Simulation summary

crystal  case  functional  remark  result
gaseous ZrF2(NMe2)2  name: bis(dimethylamido)difluorozirconium  G0W0@ωB97X-D3(BJ)//ωB97X-D3(BJ)  not checked against measurements  binding energy of occupied level 1 (counted from the highest, with levels of like energy grouped) 8.7 eV; binding energy of occupied level 2 (counted from the highest, with levels of like energy grouped) 9.0 eV; binding energy of occupied level 3 (counted from the highest, with levels of like energy grouped) 11.4 eV; binding energy of occupied level 4 (counted from the highest, with levels of like energy grouped) 11.6 eV; binding energy of occupied level 5 (counted from the highest, with levels of like energy grouped) 13.3 eV; binding energy of occupied level 6 (counted from the highest, with levels of like energy grouped) 13.4 eV
gaseous WO2(OMe)  name: methoxodioxotungsten  G0W0@ωB97X-D3(BJ)//ωB97X-D3(BJ)  not checked against measurements  binding energy of occupied level 1 (counted from the highest, with levels of like energy grouped) 9.3 eV; binding energy of occupied level 2 (counted from the highest, with levels of like energy grouped) 11.2 eV; binding energy of occupied level 3 (counted from the highest, with levels of like energy grouped) 11.7 eV; binding energy of occupied level 4 (counted from the highest, with levels of like energy grouped) 11.9 eV; binding energy of occupied level 5 (counted from the highest, with levels of like energy grouped) 12.4 eV; binding energy of occupied level 6 (counted from the highest, with levels of like energy grouped) 13.1 eV
gaseous Hf(OMe)4(PH3)  name: tetramethoxo(phosphine)hafnium  G0W0@ωB97X-D3(BJ)//ωB97X-D3(BJ)  not checked against measurements  binding energy of occupied level 1 (counted from the highest, with levels of like energy grouped) 9.6 eV; binding energy of occupied level 2 (counted from the highest, with levels of like energy grouped) 9.8 eV; binding energy of occupied level 3 (counted from the highest, with levels of like energy grouped) 10.4 eV; binding energy of occupied level 4 (counted from the highest, with levels of like energy grouped) 10.8 eV; binding energy of occupied level 5 (counted from the highest, with levels of like energy grouped) 11.4 eV; binding energy of occupied level 6 (counted from the highest, with levels of like energy grouped) 14.1 eV
gaseous As(OEt)2  name: diethoxoarsenic  G0W0@ωB97X-D3(BJ)//ωB97X-D3(BJ)  not checked against measurements  binding energy of occupied level 1 (counted from the highest, with levels of like energy grouped) 7.8 eV; binding energy of occupied level 2 (counted from the highest, with levels of like energy grouped) 10.1 eV; binding energy of occupied level 3 (counted from the highest, with levels of like energy grouped) 10.4 eV; binding energy of occupied level 4 (counted from the highest, with levels of like energy grouped) 10.7 eV; binding energy of occupied level 5 (counted from the highest, with levels of like energy grouped) 11.5 eV; binding energy of occupied level 6 (counted from the highest, with levels of like energy grouped) 11.5 eV
gaseous SO2Cl2  name: sulfuryl chloride  G0W0@ωB97X-D3(BJ)//ωB97X-D3(BJ)  -  binding energy of occupied level 1 (counted from the highest, with levels of like energy grouped) 12.5 eV; binding energy of occupied level 2 (counted from the highest, with levels of like energy grouped) 12.6 eV; binding energy of occupied level 3 (counted from the highest, with levels of like energy grouped) 12.7 eV; binding energy of occupied level 4 (counted from the highest, with levels of like energy grouped) 13.4 eV; binding energy of occupied level 5 (counted from the highest, with levels of like energy grouped) 14.0 eV; binding energy of occupied level 6 (counted from the highest, with levels of like energy grouped) 14.4 eV
gaseous ZnMe(NEt2)  name: (diethylamido)(methyl)zinc  G0W0@ωB97X-D3(BJ)//ωB97X-D3(BJ)  -  binding energy of occupied level 1 (counted from the highest, with levels of like energy grouped) 7.7 eV
gaseous RuClBr3  name: tribromochlororuthenium  G0W0@ωB97X-D3(BJ)//ωB97X-D3(BJ)  not checked against measurements  binding energy of occupied level 1 (counted from the highest, with levels of like energy grouped) 9.4 eV; binding energy of occupied level 2 (counted from the highest, with levels of like energy grouped) 10.8 eV; binding energy of occupied level 3 (counted from the highest, with levels of like energy grouped) 11.1 eV; binding energy of occupied level 4 (counted from the highest, with levels of like energy grouped) 12.0 eV; binding energy of occupied level 5 (counted from the highest, with levels of like energy grouped) 12.2 eV; binding energy of occupied level 6 (counted from the highest, with levels of like energy grouped) 13.0 eV
gaseous Zn(tBu)2  name: bis(tert-butyl)zinc  G0W0@ωB97X-D3(BJ)//ωB97X-D3(BJ)  -  binding energy of occupied level 1 (counted from the highest, with levels of like energy grouped) 8.0 eV
gaseous MoCl3(NCMe)2  name: bis(acetonitrile)trichloromolybdenum  G0W0@ωB97X-D3(BJ)//ωB97X-D3(BJ)  not checked against measurements  binding energy of occupied level 1 (counted from the highest, with levels of like energy grouped) 6.7 eV; binding energy of occupied level 2 (counted from the highest, with levels of like energy grouped) 7.6 eV; binding energy of occupied level 3 (counted from the highest, with levels of like energy grouped) 7.8 eV; binding energy of occupied level 4 (counted from the highest, with levels of like energy grouped) 9.5 eV; binding energy of occupied level 5 (counted from the highest, with levels of like energy grouped) 9.9 eV; binding energy of occupied level 6 (counted from the highest, with levels of like energy grouped) 10.4 eV
gaseous Si(nPr)Cl  name: chloro(propyl)silicon  G0W0@ωB97X-D3(BJ)//ωB97X-D3(BJ)  -  binding energy of occupied level 1 (counted from the highest, with levels of like energy grouped) 8.8 eV; binding energy of occupied level 2 (counted from the highest, with levels of like energy grouped) 11.7 eV; binding energy of occupied level 3 (counted from the highest, with levels of like energy grouped) 12.0 eV; binding energy of occupied level 4 (counted from the highest, with levels of like energy grouped) 12.7 eV; binding energy of occupied level 5 (counted from the highest, with levels of like energy grouped) 13.4 eV; binding energy of occupied level 6 (counted from the highest, with levels of like energy grouped) 14.4 eV
gaseous NH2OH  name: hydroxylamine  G0W0@ωB97X-D3(BJ)//ωB97X-D3(BJ)  -  binding energy of occupied level 1 (counted from the highest, with levels of like energy grouped) 10.7 eV; binding energy of occupied level 2 (counted from the highest, with levels of like energy grouped) 11.8 eV; binding energy of occupied level 3 (counted from the highest, with levels of like energy grouped) 15.8 eV; binding energy of occupied level 4 (counted from the highest, with levels of like energy grouped) 17.5 eV; binding energy of occupied level 5 (counted from the highest, with levels of like energy grouped) 17.7 eV
gaseous MoBr2(CO)4  name: dibromotetracarbonylmolybdenum  G0W0@ωB97X-D3(BJ)//ωB97X-D3(BJ)  not checked against measurements  binding energy of occupied level 1 (counted from the highest, with levels of like energy grouped) 8.2 eV; binding energy of occupied level 2 (counted from the highest, with levels of like energy grouped) 8.8 eV; binding energy of occupied level 3 (counted from the highest, with levels of like energy grouped) 9.4 eV; binding energy of occupied level 4 (counted from the highest, with levels of like energy grouped) 9.8 eV; binding energy of occupied level 5 (counted from the highest, with levels of like energy grouped) 10.3 eV; binding energy of occupied level 6 (counted from the highest, with levels of like energy grouped) 10.6 eV
gaseous IO  name: iodine monoxide  G0W0@ωB97X-D3(BJ)//ωB97X-D3(BJ)  not checked against measurements  binding energy of occupied level 1 (counted from the highest, with levels of like energy grouped) 9.7 eV; binding energy of occupied level 2 (counted from the highest, with levels of like energy grouped) 10.1 eV; binding energy of occupied level 3 (counted from the highest, with levels of like energy grouped) 10.8 eV; binding energy of occupied level 4 (counted from the highest, with levels of like energy grouped) 11.9 eV; binding energy of occupied level 5 (counted from the highest, with levels of like energy grouped) 13.1 eV; binding energy of occupied level 6 (counted from the highest, with levels of like energy grouped) 13.5 eV
gaseous GeCl2  name: germanium dichloride  G0W0@ωB97X-D3(BJ)//ωB97X-D3(BJ)  -  binding energy of occupied level 1 (counted from the highest, with levels of like energy grouped) 10.5 eV; binding energy of occupied level 2 (counted from the highest, with levels of like energy grouped) 11.5 eV; binding energy of occupied level 3 (counted from the highest, with levels of like energy grouped) 11.9 eV; binding energy of occupied level 4 (counted from the highest, with levels of like energy grouped) 12.7 eV; binding energy of occupied level 5 (counted from the highest, with levels of like energy grouped) 13.6 eV; binding energy of occupied level 6 (counted from the highest, with levels of like energy grouped) 17.3 eV